First-principles data

hybrid DFT (HSE06) run on monoclinic HfO2, Sc_Hf-Ta_Hf pair finished: charge-state transition level (1+/0) referenced to the VBM = 0.36 eV, donor ionization energy (1+/0) = 5.32 eV, acceptor ionization energy (0/1-) = 4.79 eV, charge-state transition level (0/1-) under the CBM = 0.90 eV, charge-state transition level (1-/2-) referenced to the VBM = 5.39 eV, charge-state transition level (1-/2-) under the CBM = 0.30 eV